Computed values

* HfAs (R3m), neutral Hf vacancy (site 1 of 2), 28-atom cell: HISS electronic density of states near the Fermi level (within about 0.4 eV) 0.322 states/eV per atom
* PtTa2 (I4/mmm), (101)-oriented surface, 13.7 Å thick film: PBEsol work function φ 4.38 eV
* sodium tin tribromide, 2D slab: HSE06 ionization energy 6.84 eV
* AuSc4SeS2 (P2/m), V_Se⁰ center, simulation box of 32 atoms: mBEEF electronic density of states near the Fermi level (within about 0.4 eV) 0.569 states/eV per atom
* PtPd4Yb (Cmmm): LAK (remark: doubtful: it includes the strain energy of another functional's geometry) formation enthalpy -0.46 eV/atom
* Al4CoTi (Amm2): MACE-MPA-0 (machine-learned potential) Voigt–Reuss–Hill shear modulus 57.72 GPa, isotropic Young's modulus in the Voigt–Reuss–Hill (VRH) scheme 149.2 GPa, VRH Poisson's ratio 0.293, longitudinal sound velocity vl (polycrystalline) 6.948 km/s, transverse sound velocity vt of the polycrystalline aggregate 3.761 km/s, Debye temperature from elastic wave velocities 511.7 K
* layered MoLiO2 (R-3m), (10-10)-oriented surface, 6.4 Å thick film: PBEsol calculated band gap Eg 0.00 eV
* SnPdRh2 (I4/mmm): PBEsol formation enthalpy -0.30 eV/atom
* ordered Ga0.5Al0.5BN2 (P3m1), Pb_Ga center (site 2 of 2), 12.5% Pb doping: rMS-RPBEl calculated largest energy gap near the Fermi level 0.866 eV, calculated energy gap between occupied and unoccupied states 0.314 eV
* NiAgAl2 (Fm-3m): r2SCAN+rVV10 cell volume per atom 13.7 Å³/atom
* B7P2As3Sb2 (R3m), Ge_P center (site 1 of 2), substituted fraction x = 1/6: PBEsol calculated largest energy gap near the Fermi level 0.478 eV, calculated energy gap between occupied and unoccupied states 0.000 eV
* BiAgCa (Cmc2_1), V_Ca⁰ center, 24-atom cell, μi = μi(pure element): PET-OMAD-S (machine-learned potential) E_form 2.63 eV
* L1₂-ordered AgPt3, Y_Ag center, substituted fraction x = 1/8: r2SCAN substitution energy E_sub -4.02 eV
* MnAl (P4/mmm), Ni substituting for Mn, 6.25% Ni: HSE06 electronic density of states near the Fermi level (within about 0.4 eV) 0.327 states/eV per atom, spin polarisation of the electronic states near the Fermi level -39.47 %, net spin magnetization integrated over the cell 54.18 Bohr magnetons, largest on-site spin moment 4.016 Bohr magnetons
* Zn3Cd2MgTe6 (Pm): HSE06 lattice parameter a 7.762 Å, unit-cell parameter b 4.473 Å, cell length c 11.01 Å
* Zr2ZnPd8Ag (I4mm), middle pair: MACE-MPA-0 (machine-learned potential) (remark: doubtful: the result may have an error that comes from the set-up or the analysis) pair association energy (negative favors association) -0.991 eV